{"formula": "W2Zr3C5", "sg": "R-3m, no. 166", "xc": "PET-OMat-S (machine-learned potential)", "G_H [GPa]": 163.1, "Young's modulus (Voigt–Reuss–Hill average) [GPa]": 405.3, "C11 [GPa]": 464.2, "C12 [GPa]": 164.0, "C13 [GPa]": 164.8, "C33 [GPa]": 448.3}
{"formula": "Ti7FeN2", "sg": "Fm-3m", "xc": "HSE06", "remark": "not the ground state; doubtful", "G_H [GPa]": 68.68, "Young's modulus (Voigt–Reuss–Hill average) [GPa]": 181.9, "C11 [GPa]": 244.8, "C12 [GPa]": 136.2, "C44 [GPa]": 80.37, "Poisson's ratio (Hill)": 0.324}
{"formula": "LiNbRhAl", "sg": "F-43m", "xc": "PBEsol", "G_H [GPa]": 90.18, "Young's modulus (Voigt–Reuss–Hill average) [GPa]": 228.3, "C11 [GPa]": 239.0, "C12 [GPa]": 124.0, "C44 [GPa]": 121.9, "Poisson's ratio (Hill)": 0.266}
{"formula": "Co2AgCu", "sg": "P4mm", "xc": "EAM (force field)", "G_H [GPa]": 44.53, "Young's modulus (Voigt–Reuss–Hill average) [GPa]": 120.3, "C11 [GPa]": 201.9, "C12 [GPa]": 76.36, "C13 [GPa]": 122.9, "C33 [GPa]": 166.6}
{"formula": "Sc6AsN5", "sg": "P31m, no. 157", "xc": "r2SCAN", "G_H [GPa]": 40.37, "Young's modulus (Voigt–Reuss–Hill average) [GPa]": 109.3, "C11 [GPa]": 188.2, "C12 [GPa]": 116.2, "C13 [GPa]": 105.7}
{"formula": "LiMgPdSn", "sg": "P-42m, no. 111", "xc": "PET-OMat-S (machine-learned potential)", "G_H [GPa]": 29.93, "Young's modulus (Voigt–Reuss–Hill average) [GPa]": 78.18, "maximum zone-centre vibrational frequency of the computational cell [cm^-1]": 376.7, "relative energy E_rel (reference: F-43m ordering) [meV per atom]": 46.11, "Poisson's ratio (Hill)": 0.306}
{"formula": "HfZrSn2As2", "sg": "Ima2, no. 46", "xc": "SevenNet-l3i5 (machine-learned potential)", "G_H [GPa]": 28.83, "Young's modulus (Voigt–Reuss–Hill average) [GPa]": 79.63, "maximum zone-centre vibrational frequency of the computational cell [cm^-1]": 206.7, "relative energy E_rel (reference: P4mm ordering) [meV per atom]": -0.859, "Poisson's ratio (Hill)": 0.381, "longitudinal acoustic velocity (polycrystalline average) [km s⁻¹]": 4.166}
{"formula": "ZrAuAl", "sg": "Imma, no. 74", "xc": "PET-MAD-S 1.6 (machine-learned potential)", "G_H [GPa]": 70.55, "Young's modulus (Voigt–Reuss–Hill average) [GPa]": 177.8, "Poisson's ratio (Hill)": 0.260, "longitudinal acoustic velocity (polycrystalline average) [km s⁻¹]": 4.727, "transverse wave speed c_T in a polycrystalline solid [km s⁻¹]": 2.692, "Debye temperature from elastic constants [K]": 340.4}
{"formula": "Ca3SO6", "sg": "R-3, no. 148", "xc": "MACE-MPA-0 (machine-learned potential)", "G_H [GPa]": 62.00, "Young's modulus (Voigt–Reuss–Hill average) [GPa]": 160.1, "C11 [GPa]": 227.6, "C12 [GPa]": 81.82, "C13 [GPa]": 75.49, "C33 [GPa]": 230.7}
{"formula": "La2CoAuC", "sg": "P4/mmm, no. 123", "xc": "MACE-MPA-0 (machine-learned potential)", "G_H [GPa]": 30.72, "Young's modulus (Voigt–Reuss–Hill average) [GPa]": 82.51, "C11 [GPa]": 142.3, "C12 [GPa]": 48.84, "C13 [GPa]": 46.35, "C33 [GPa]": 239.0}
{"formula": "Pb2Sn3O8", "sg": "C2/m, no. 12", "case": "in the unit cell of Ca2Sn3O8", "xc": "PBEsol", "G_H [GPa]": 24.81, "Young's modulus (Voigt–Reuss–Hill average) [GPa]": 70.73, "Poisson's ratio (Hill)": 0.425, "longitudinal acoustic velocity (polycrystalline average) [km s⁻¹]": 4.804, "transverse wave speed c_T in a polycrystalline solid [km s⁻¹]": 1.732}
{"formula": "BaLa2O4", "sg": "Fd-3m, no. 227", "xc": "MACE-MPA-0 (machine-learned potential)", "G_H [GPa]": 28.33, "Young's modulus (Voigt–Reuss–Hill average) [GPa]": 76.61, "C11 [GPa]": 109.5, "C12 [GPa]": 74.53, "C44 [GPa]": 39.14, "Poisson's ratio (Hill)": 0.352}
{"formula": "TaTi3C2Si2", "sg": "Pmm2, no. 25", "xc": "MACE-MPA-0 (machine-learned potential)", "G_H [GPa]": 28.06, "Young's modulus (Voigt–Reuss–Hill average) [GPa]": 78.99, "Poisson's ratio (Hill)": 0.408, "longitudinal acoustic velocity (polycrystalline average) [km s⁻¹]": 5.406, "transverse wave speed c_T in a polycrystalline solid [km s⁻¹]": 2.135, "Debye temperature from elastic constants [K]": 301.4}
{"formula": "Sn4SO7", "sg": "R3, no. 146", "xc": "MACE-MPA-0 (machine-learned potential)", "G_H [GPa]": 57.56, "Young's modulus (Voigt–Reuss–Hill average) [GPa]": 152.8, "C11 [GPa]": 220.0, "C12 [GPa]": 105.4, "C13 [GPa]": 117.4, "C33 [GPa]": 204.4}
{"formula": "potassium hexafluoropalladate(IV)", "sg": "Fm-3m, no. 225", "xc": "r2SCAN", "G_H [GPa]": 11.77, "Young's modulus (Voigt–Reuss–Hill average) [GPa]": 30.42, "C11 [GPa]": 39.21, "C12 [GPa]": 16.96, "C44 [GPa]": 12.22}
{"formula": "MgHgZn2O4", "sg": "I-42m, no. 121", "xc": "MACE-MPA-0 (machine-learned potential)", "G_H [GPa]": 31.42, "Young's modulus (Voigt–Reuss–Hill average) [GPa]": 85.71, "C11 [GPa]": 124.5, "C12 [GPa]": 96.15, "C13 [GPa]": 94.03, "C33 [GPa]": 128.6}
{"formula": "HgGaSbSe", "sg": "R3m, no. 160", "xc": "SevenNet-l3i5 (machine-learned potential)", "G_H [GPa]": 15.31, "Young's modulus (Voigt–Reuss–Hill average) [GPa]": 39.90, "C11 [GPa]": 54.08, "C12 [GPa]": 22.98, "C13 [GPa]": 20.84, "C33 [GPa]": 67.33}
{"formula": "strontium nitride", "sg": "R-3c, no. 167", "xc": "r2SCAN", "G_H [GPa]": 27.23, "Young's modulus (Voigt–Reuss–Hill average) [GPa]": 70.69, "C11 [GPa]": 103.5, "C12 [GPa]": 50.35, "C13 [GPa]": 33.15}
{"formula": "CdHg3STe3", "sg": "Pmm2, no. 25", "xc": "PET-OMAD-S (machine-learned potential)", "G_H [GPa]": 11.19, "Young's modulus (Voigt–Reuss–Hill average) [GPa]": 30.91, "Poisson's ratio (Hill)": 0.381, "longitudinal acoustic velocity (polycrystalline average) [km s⁻¹]": 2.816, "transverse wave speed c_T in a polycrystalline solid [km s⁻¹]": 1.234, "Debye temperature from elastic constants [K]": 130.8}
{"formula": "Cd2PtSSe2", "sg": "P-3m1", "xc": "PET-OMAD-S (machine-learned potential)", "G_H [GPa]": 27.71, "Young's modulus (Voigt–Reuss–Hill average) [GPa]": 74.57, "C11 [GPa]": 121.8, "C12 [GPa]": 59.78, "C13 [GPa]": 62.33, "C33 [GPa]": 112.2}
{"formula": "AuSnBi", "sg": "P-43m, no. 215", "xc": "PET-OMat-S (machine-learned potential)", "G_H [GPa]": 7.79, "Young's modulus (Voigt–Reuss–Hill average) [GPa]": 22.50, "C11 [GPa]": 88.38, "C12 [GPa]": 55.39, "C44 [GPa]": 4.47, "Poisson's ratio (Hill)": 0.444}
{"formula": "Ni3Au2Ga2", "sg": "C2/m, no. 12", "case": "in the unit cell of Pd3Au2Ga2", "xc": "PET-OMat-S (machine-learned potential)", "G_H [GPa]": 12.17, "Young's modulus (Voigt–Reuss–Hill average) [GPa]": 33.77, "Poisson's ratio (Hill)": 0.387, "longitudinal acoustic velocity (polycrystalline average) [km s⁻¹]": 2.561, "transverse wave speed c_T in a polycrystalline solid [km s⁻¹]": 1.098, "Debye temperature from elastic constants [K]": 144.6}
{"formula": "LaVNO", "sg": "P4/mmm, no. 123", "xc": "PET-OMat-S (machine-learned potential)", "G_H [GPa]": 64.45, "Young's modulus (Voigt–Reuss–Hill average) [GPa]": 165.6, "maximum zone-centre vibrational frequency of the computational cell [cm^-1]": 511.2, "Poisson's ratio (Hill)": 0.285, "longitudinal acoustic velocity (polycrystalline average) [km s⁻¹]": 5.987, "transverse wave speed c_T in a polycrystalline solid [km s⁻¹]": 3.283}
{"formula": "OsSbP", "sg": "Pmn21, no. 31", "xc": "SevenNet-l3i5 (machine-learned potential)", "G_H [GPa]": 52.55, "Young's modulus (Voigt–Reuss–Hill average) [GPa]": 141.6, "Poisson's ratio (Hill)": 0.347, "longitudinal acoustic velocity (polycrystalline average) [km s⁻¹]": 4.644, "transverse wave speed c_T in a polycrystalline solid [km s⁻¹]": 2.246, "Debye temperature from elastic constants [K]": 285.6}
{"formula": "Na2MgTiS4", "sg": "I-42m, no. 121", "xc": "PET-MAD-S 1.6+D3(BJ) (machine-learned potential)", "G_H [GPa]": 11.63, "Young's modulus (Voigt–Reuss–Hill average) [GPa]": 31.47, "C11 [GPa]": 52.45, "C12 [GPa]": 24.55, "C13 [GPa]": 14.08, "C33 [GPa]": 126.2}
{"formula": "Ta5Sn2C3", "sg": "R-3m, no. 166", "xc": "PET-OMat-S (machine-learned potential)", "G_H [GPa]": 86.32, "Young's modulus (Voigt–Reuss–Hill average) [GPa]": 224.0, "C11 [GPa]": 280.4, "C12 [GPa]": 100.2, "C13 [GPa]": 152.9, "C33 [GPa]": 296.9}
{"formula": "Na2SnBr4", "sg": "Cmmm, no. 65", "xc": "PET-OMat-S (machine-learned potential)", "G_H [GPa]": 6.99, "Young's modulus (Voigt–Reuss–Hill average) [GPa]": 17.37, "Poisson's ratio (Hill)": 0.242, "longitudinal acoustic velocity (polycrystalline average) [km s⁻¹]": 2.419, "transverse wave speed c_T in a polycrystalline solid [km s⁻¹]": 1.411, "Debye temperature from elastic constants [K]": 145.7}
{"formula": "MgBeSnPbP4", "sg": "Aem2, no. 39", "xc": "PET-OMAD-S+D3(BJ) (machine-learned potential)", "G_H [GPa]": 27.64, "Young's modulus (Voigt–Reuss–Hill average) [GPa]": 72.54, "maximum zone-centre vibrational frequency of the computational cell [cm^-1]": 579.9, "relative energy E_rel (reference: I-4 ordering) [meV per atom]": 18.30, "Poisson's ratio (Hill)": 0.312, "longitudinal acoustic velocity (polycrystalline average) [km s⁻¹]": 4.693}
{"formula": "CdSnSTe", "sg": "P21/m, no. 11", "xc": "PET-OMAD-S (machine-learned potential)", "G_H [GPa]": 19.55, "Young's modulus (Voigt–Reuss–Hill average) [GPa]": 52.23, "Poisson's ratio (Hill)": 0.336, "longitudinal acoustic velocity (polycrystalline average) [km s⁻¹]": 3.506, "transverse wave speed c_T in a polycrystalline solid [km s⁻¹]": 1.742, "Debye temperature from elastic constants [K]": 198.6}
{"formula": "MgZn3Se4", "sg": "P-4m2", "xc": "PET-OMat-S (machine-learned potential)", "G_H [GPa]": 23.92, "Young's modulus (Voigt–Reuss–Hill average) [GPa]": 62.31, "C11 [GPa]": 91.52, "C12 [GPa]": 23.73, "C13 [GPa]": 42.38, "C33 [GPa]": 73.85}
{"formula": "InAl2Sb3", "sg": "Imm2, no. 44", "xc": "LDA", "G_H [GPa]": 28.79, "Young's modulus (Voigt–Reuss–Hill average) [GPa]": 73.14, "Poisson's ratio (Hill)": 0.270, "empirical-model Hv [GPa]": 4.348, "longitudinal acoustic velocity (polycrystalline average) [km s⁻¹]": 4.308}
{"formula": "PtAgCuAl", "sg": "Pmmm, no. 47", "xc": "EAM (force field)", "remark": "doubtful: it relaxed to a cell whose proportions differ from the given one's by over 8%", "G_H [GPa]": 52.47, "Young's modulus (Voigt–Reuss–Hill average) [GPa]": 140.2, "Poisson's ratio (Hill)": 0.336, "longitudinal acoustic velocity (polycrystalline average) [km s⁻¹]": 4.357, "transverse wave speed c_T in a polycrystalline solid [km s⁻¹]": 2.167, "Debye temperature from elastic constants [K]": 296.1}